With LAK on r2SCAN geometries, we obtain for diamond-cubic Si (Fd-3m) with 3.12% of its atoms replaced by Mg (1.5×10²¹ cm⁻³) (periodic dopants in the neutral charge state, lattice vectors of the r2SCAN-relaxed undoped host, spin-orbit effects omitted) (remark: not checked against measurements; its carriers are neither clearly free nor bound; the valence band edge is ill-defined) a calculated mean energy of the majority-spin impurity band in the gap (above the valence band edge) of 0.13 eV, a calculated bottom of the majority-spin impurity band in the gap (above the valence band edge) of -0.13 eV, a calculated top of the majority-spin impurity band in the gap (above the valence band edge) of 0.52 eV, a filling of the majority-spin impurity band in the gap of 60 %, a share on Mg of the majority-spin impurity band in the gap of 6 % and a share on Mg's neighbors of the majority-spin impurity band in the gap of 40 %.
With LAK on r2SCAN geometries, we obtain for vanadium-doped P6₃mc ZnO with 1.39% substitution on the zinc sublattice (5.9×10²⁰ dopant atoms/cm³) (periodic dopants in the neutral charge state, lattice vectors of the r2SCAN-relaxed undoped host, spin-orbit effects omitted) (remark: not checked against measurements) a calculated mean energy of the majority-spin impurity band in the gap (above the valence band edge) of 1.20 eV, a calculated bottom of the majority-spin impurity band in the gap (above the valence band edge) of 1.19 eV, a calculated top of the majority-spin impurity band in the gap (above the valence band edge) of 1.20 eV, a filling of the majority-spin impurity band in the gap of 100 %, a share on V of the majority-spin impurity band in the gap of 80 % and a share on V's neighbors of the majority-spin impurity band in the gap of 13 %.
Calculations on F-43m SiGe containing 7.3×10²⁰ cm⁻³ of Mn_Si defects (3.12% of Si sites) (atomically ordered alloy, neutral dopants on a regular lattice, r2SCAN cell of the dopant-free crystal, SOC off) with HSE06 on r2SCAN geometries (remark: not checked against measurements; the valence band edge is ill-defined) yield a calculated mean energy of the majority-spin impurity band in the gap (above the valence band edge) of 0.49 eV, a calculated bottom of the majority-spin impurity band in the gap (above the valence band edge) of 0.26 eV, a calculated top of the majority-spin impurity band in the gap (above the valence band edge) of 0.70 eV, a filling of the majority-spin impurity band in the gap of 0.0 %, a share on Mn of the majority-spin impurity band in the gap of 15 % and a share on Mn's neighbors of the majority-spin impurity band in the gap of 32 %.
With HSE06 on r2SCAN geometries, we obtain for 4H-SiC (P63mc) with O on 1.56% of the Si sites (7.6×10²⁰ cm⁻³) (periodic array of neutral dopants, site beside 4 C (hexagonal), at the undoped r2SCAN lattice, site symmetry m, no spin-orbit coupling) (remark: not checked against measurements; another form is close in energy, and other methods may prefer it) a calculated mean energy of the majority-spin impurity band in the gap (above the valence band edge) of 0.33 eV, a calculated bottom of the majority-spin impurity band in the gap (above the valence band edge) of 0.23 eV, a calculated top of the majority-spin impurity band in the gap (above the valence band edge) of 0.48 eV, a filling of the majority-spin impurity band in the gap of 100 %, a share on O of the majority-spin impurity band in the gap of 19 % and a share on O's neighbors of the majority-spin impurity band in the gap of 43 %.
Calculations on W_Mg-doped MgZnO2 (Pmc2_1, 3.12% of Mg sites, 6.6×10^20 cm^-3) (ordered (non-random) alloy, ordered array of neutral dopants, undoped-host r2SCAN cell, site point group Cs, SOC off) with r²SCAN (remark: not checked against measurements; another form is close in energy, and other methods may prefer it) yield a calculated mean energy of the majority-spin impurity band in the gap (above the valence band edge) of 2.23 eV, a calculated bottom of the majority-spin impurity band in the gap (above the valence band edge) of 2.11 eV, a calculated top of the majority-spin impurity band in the gap (above the valence band edge) of 2.33 eV, a filling of the majority-spin impurity band in the gap of 100 %, a share on W of the majority-spin impurity band in the gap of 64 % and a share on W's neighbors of the majority-spin impurity band in the gap of 19 %.
With TASK on r2SCAN geometries, we obtain for F-43m AlSb containing 5.4×10²⁰ cm⁻³ of C_Al defects (3.12% of Al sites) (neutral dopants in a periodic supercell, lattice constants fixed at the undoped r2SCAN+rVV10 values, without SOC) (remark: not checked against measurements) a calculated mean energy of the majority-spin impurity band in the gap (above the valence band edge) of 0.80 eV, a calculated bottom of the majority-spin impurity band in the gap (above the valence band edge) of 0.46 eV, a calculated top of the majority-spin impurity band in the gap (above the valence band edge) of 0.88 eV, a filling of the majority-spin impurity band in the gap of 92 %, a share on C of the majority-spin impurity band in the gap of 17 % and a share on C's neighbors of the majority-spin impurity band in the gap of 50 %.